DFT results

r²SCAN gives Fe13Ga3 in Amm2 (remark: not an altermagnet) a maximum spin polarization of the current over all directions of 0.00 %, a maximum altermagnetic spin splitting of 0.00 eV and an average AM spin splitting of 0.000 eV.

r2SCAN+U predicts that SrNi4O8 in R-3m (remark: not an altermagnet) has a maximum spin polarization of the current over all directions of 0.00 %, a maximum altermagnetic spin splitting of 0.00 eV and an average AM spin splitting of 0.000 eV.